DFT results

With r²SCAN+rVV10, we obtain for C₁₂H₈MnN₈ (P2₁) a Pugh's ductility index (B/G) of 3.29, a longitudinal elastic wave velocity (v_l) of 3.67 km s⁻¹, a shear wave velocity of 1.71 km s⁻¹, a mean sound velocity v_m of 1.92 km s⁻¹, a Debye temperature θ_D of 262 K and a minimum phonon thermal conductivity of 0.83 W/m-K.
Calculations on Fe₂CoPt₆ (Fmmm) with r²SCAN (remark: metallic, and in good metals electrons carry most of the heat) yield a Pugh's ductility index (B/G) of 2.59, a longitudinal elastic wave velocity (v_l) of 4.53 km s⁻¹, a shear wave velocity of 2.29 km s⁻¹, a mean sound velocity v_m of 2.56 km s⁻¹, a Debye temperature θ_D of 315 K and a minimum phonon thermal conductivity of 0.86 W/m-K.
With r²SCAN+rVV10, we obtain for VN₃S₂Cl₂ (P1̄) a Pugh's ductility index (B/G) of 1.64, a longitudinal elastic wave velocity (v_l) of 3.50 km s⁻¹, a shear wave velocity of 2.03 km s⁻¹, a mean sound velocity v_m of 2.25 km s⁻¹, a Debye temperature θ_D of 255 K and a minimum phonon thermal conductivity of 0.61 W/m-K.
Calculations on Sc₄PTe₂Se (P2/m) with r²SCAN (remark: metallic, and in good metals electrons carry most of the heat) yield a Pugh's ductility index (B/G) of 1.56, a longitudinal elastic wave velocity (v_l) of 5.37 km s⁻¹, a shear wave velocity of 3.16 km s⁻¹, a mean sound velocity v_m of 3.50 km s⁻¹, a Debye temperature θ_D of 370 K and a minimum phonon thermal conductivity of 0.82 W/m-K.